Simulation summary

At the OFR2 level, NSc2 [P63mc] shows a mean density of states in a window of roughly ±0.2 eV centred on E_F of 0.733 states/eV per atom.
At the DFT (r2SCAN) level, Ni5AuIn2 [I4/mmm] shows a mean density of states in a window of roughly ±0.2 eV centred on E_F of 0.685 states/eV per atom and a largest single-site spin moment (m_max) of 0.369 μ_B.
According to DFT (r2SCAN), CoGaRuZr [F-43m] has a mean density of states in a window of roughly ±0.2 eV centred on E_F of 0.100 states/eV per atom, an arithmetic mean of the Voigt and Reuss shear moduli of 96.81 GPa, a Young's modulus E in the Hill approximation of 249.5 GPa, a Poisson's ratio from the Hill-averaged bulk and shear moduli of 0.288, a longitudinal sound speed in the polycrystalline material of 5.949 km s⁻¹ and an aggregate shear-wave velocity V_S of 3.244 km s⁻¹.
According to optB86b-vdW+SOC, Pu4As3P [Pm-3m] (+1.5% biaxial strain in the (001) plane, other dimensions held) has a mean density of states in a window of roughly ±0.2 eV centred on E_F of 3.230 states/eV per atom, a largest single-site spin moment (m_max) of 4.499 μ_B and a highest atom-resolved orbital moment m_L in absolute value of 2.947 μ_B.
At the optPBE-vdW level, Fe4Pt5Ni [P4/mmm] (at 3 GPa) shows a mean density of states in a window of roughly ±0.2 eV centred on E_F of 0.906 states/eV per atom, a spin polarization around the Fermi energy of -35.89 % and a largest single-site spin moment (m_max) of 2.873 μ_B.
According to DFT (PBEsol), Mn4NiPd3 [I4/mmm] (fixed Mn4Co3Ni cell) has a mean density of states in a window of roughly ±0.2 eV centred on E_F of 0.890 states/eV per atom, a spin polarization around the Fermi energy of -30.40 %, a largest single-site spin moment (m_max) of 3.406 μ_B, a spin-orbit-induced magnetic anisotropy energy (positive for an easy axis) of 0.003 meV per atom, a magnetocrystalline anisotropy constant K (K > 0 for an easy axis) of 0.047 MJ/m³ and an orbital moment m_orb of the most strongly magnetic element of 0.008 μ_B.
At the hybrid DFT (HSE06) level, Pt3Sn [Fm-3m] shows a mean density of states in a window of roughly ±0.2 eV centred on E_F of 0.333 states/eV per atom and a Fermi velocity averaged over the Fermi surface of 10.51 10⁵ m/s.
According to DFT (PBEsol), TiRuRhTl [F-43m] (on the lattice of TiRuRhAl) has a mean density of states in a window of roughly ±0.2 eV centred on E_F of 0.153 states/eV per atom, a Fermi velocity averaged over the Fermi surface of 3.882 10⁵ m/s, an arithmetic mean of the Voigt and Reuss shear moduli of 113.6 GPa, a Young's modulus E in the Hill approximation of 309.3 GPa, a c11 of 471.3 GPa and a c12 of 320.3 GPa.
According to DFT (PBEsol), UPTe [P4/nmm] has a mean density of states in a window of roughly ±0.2 eV centred on E_F of 2.457 states/eV per atom, a spin polarization around the Fermi energy of 78.95 %, an arithmetic mean of the Voigt and Reuss shear moduli of 15.70 GPa, a Young's modulus E in the Hill approximation of 44.41 GPa, a c11 of 118.9 GPa and a c12 of 71.86 GPa.
At the DFT (r2SCAN) level, CoCuIn2Ni2 [P3m1] (-1.5% (0001) biaxial strain) shows a mean density of states in a window of roughly ±0.2 eV centred on E_F of 0.434 states/eV per atom, a spin polarization around the Fermi energy of -10.49 % and a largest single-site spin moment (m_max) of 1.441 μ_B.
According to hybrid DFT (HSE06), AlIn2PdRh2Zr3 [Amm2] has a mean density of states in a window of roughly ±0.2 eV centred on E_F of 0.381 states/eV per atom.
At the hybrid DFT (HSE06) level, Ag3InSe2 [R32] (fixed Ag3AuSe2 cell) shows a mean density of states in a window of roughly ±0.2 eV centred on E_F of 0.451 states/eV per atom.